Within AM05, Ni₂RhCa₂ [No. 71] is found to have a N(E) within ~0.2 eV of EF of 0.649 states/eV per atom.